Task: estimate the DFT-PBE result for NiBe<sub>2</sub>B<sub>2</sub> (P4/mbm).
Answer: average volume per atom 8 Å³/atom

Task: estimate the DFT-HSE06 result for K<sub>2</sub>CoO<sub>3</sub> (Cmce).
Answer: total magnetic moment per atom 0.0 Bohr magnetons per atom

Q: What does DFT-r2SCAN give for RhSbTe (Pca21)?
A: The volumetric mass density is 8.72 g/cm3, the decomposition energy ΔE<sub>d</sub> (compound minus competing phases) is -73 meV atom⁻¹ and the energy of cohesion is 3.98 eV atom⁻¹.
Experimentally, RhSbTe (pyrite type) has a density of 8.96 g/cm³ (298 K, X-ray density).

Task: estimate the DFT-r2SCAN result for FeNiB (P4/mbm).
Answer: enthalpy of formation -0.2 eV atom⁻¹

Task: estimate the DFT-r2SCAN result for neptunium diarsenide (NpAs<sub>2</sub>) (P4/nmm).
Answer: maximum magnetic moment on an individual atom 3.11 μB, saturation magnetic polarisation J<sub>s</sub> 0.00 T, absolute spin polarisation at the Fermi level 0.0 % and energy by which FM order is favored over the best competing order -14 meV per magnetic atom
In the lab, it shows an ordered moment of 1.45 μB (single crystal, for Np, ferromagnetic phase below 18 K, moments along c, neutron diffraction).

Task: estimate the DFT-r2SCAN result for MgNi6Ge6 (P6/mmm).
Answer: theoretical band-gap energy 0.0 eV

Task: estimate the DFT-r2SCAN result for Cs<sub>10</sub>Cu<sub>9</sub>Br<sub>6</sub>Cl<sub>14</sub> (P-1).
Answer: average volume per atom 36 Å³/atom

Task: estimate the r2SCAN+U result for Mn2CrO6 (P-1).
Answer: maximum magnetic moment on an individual atom 2.62 μB, saturation magnetic polarisation J<sub>s</sub> 0.00 T and energy by which FM order is favored over the best competing order -5 meV per magnetic atom

Q: What does DFT-r2SCAN give for 1:2 ordered perovskite barium calcium niobate?
A: The average volume per atom is 15 Å³/atom.

Q: What does DFT-r2SCAN give for Y<sub>13</sub>Rh<sub>4</sub>Bi<sub>9</sub>Te<sub>4</sub> (R3)?
A: The total magnetic moment per atom is 0.0 Bohr magnetons per atom.

Q: What does DFT-PBE give for Pa<sub>2</sub>Re (P6/mmm)?
A: The enthalpy of formation is 0.1 eV atom⁻¹.

Q: What does DFT-r2SCAN give for Y6Ni2Pb (Immm)?
A: The average volume per atom is 26 Å³/atom.

Q: What does DFT-r2SCAN give for CuAu<sub>7</sub> (R3)?
A: The volumetric mass density is 17.42 g/cm3, the decomposition energy ΔE<sub>d</sub> (compound minus competing phases) is 52 meV atom⁻¹ and the DOS at the Fermi level is 0.33 per eV per atom.

Q: What does DFT-r2SCAN give for Mn<sub>4</sub>Co<sub>4</sub>N (P4/mmm)?
A: The enthalpy of formation is -0.1 eV atom⁻¹.

Task: estimate the diffusion Monte Carlo on cohesion (with LDA's fixed nodes, against r2SCAN) result for BaAl2Te4 (P4/nbm).
Answer: change in cohesive energy on going from DFT to diffusion QMC 0.08 eV atom⁻¹

Q: What does r2SCAN+D4 give for (SBr<sub>2</sub>Cl)(SO<sub>3</sub>Cl) (P-1)?
A: The theoretical minimum direct energy gap is 2.70 eV.